First-principles data

SrMg9In3 (C2/m)
functional: DFT-r2SCAN
PDOS(E_F) of strontium 4d orbitals per eV per atom of Sr: 0.66
PDOS(E_F) of indium 5s orbitals per eV per atom of In: 0.077
PDOS(E_F) of indium 5p orbitals per eV per atom of In: 0.36

Nd2Co2SiC (Immm)
functional: DFT-r2SCAN
(ρλ)_max (worst transport axis): 58.4 ×10⁻¹⁶ Ω m²